HgZn2Se2Te in P3m1, (11-20) facet, 6.3 Å thick
functional: HSE
mean distance to the nearest neighbour: 2.484 Å
distance between the film's outermost nuclei: 4.726 Å
shortest distance between two atoms: 2.393 Å

In2Ga3P5 in I-4m2, (100) facet, 4.0 Å thick
functional: HSE
mean distance to the nearest neighbour: 2.349 Å
distance between the film's outermost nuclei: 2.861 Å
shortest distance between two atoms: 2.278 Å

KFeMo2O8 in P-3m1, (10-10) surface, 14.8 Å film
functional: HSE
mean distance to the nearest neighbour: 1.816 Å
distance between the film's outermost nuclei: 13.29 Å
shortest distance between two atoms: 1.606 Å

RhZn2Al6 in P-62m, (10-10) facet, 18.4 Å thick
functional: r²SCAN
mean distance to the nearest neighbour: 2.583 Å
distance between the film's outermost nuclei: 16.84 Å
shortest distance between two atoms: 2.534 Å